{"compound": "anti-Ruddlesden-Popper Ba4Sb2O", "system": "+1.5% uniaxial strain along [110]", "method": "r2SCAN", "theoretical energy gap [eV]": 0.96}
{"compound": "CdMgTe2", "space_group": "P3m1", "method": "LDA", "theoretical energy gap [eV]": 1.30}
{"compound": "tetragonal CsRbMgSe2", "space_group": "P-4m2", "method": "HSE06@PBE", "theoretical energy gap [eV]": 2.29}
{"compound": "MoTe2 (molybdenum ditelluride)", "system": "nanosheet", "method": "HSE06@PBE", "theoretical energy gap [eV]": 1.56}